an 8-layer MoS2 nanosheet with atomic planes ordered AbA BcB CaC AbA BcB CaC AbA BcB from bottom to top (stacking sequence read from the bottom up, capital letters denote anions) was studied in r²SCAN+rVV10, where its interlayer distance between the facing atomic planes of layers 1 and 2 from the bottom equals 3.099 Å, its interlayer distance between the facing atomic planes of layers 2 and 3 from the bottom equals 3.089 Å, its interlayer distance between the facing atomic planes of layers 3 and 4 from the bottom equals 3.086 Å, its interlayer distance between the facing atomic planes of layers 4 and 5 from the bottom equals 3.085 Å, its interlayer distance between the facing atomic planes of layers 5 and 6 from the bottom equals 3.086 Å and its interlayer distance between the facing atomic planes of layers 6 and 7 from the bottom equals 3.087 Å.
a 5-layer stack of WSe2 in AbA BcB CaC AcA BaB stacking (sites lettered from the bottom, anions in capitals) was studied in r²SCAN+rVV10, where its interlayer distance between the facing atomic planes of layers 1 and 2 from the bottom equals 3.277 Å, its interlayer distance between the facing atomic planes of layers 2 and 3 from the bottom equals 3.270 Å, its interlayer distance between the facing atomic planes of layers 3 and 4 from the bottom equals 3.257 Å and its interlayer distance between the facing atomic planes of layers 4 and 5 from the bottom equals 3.277 Å.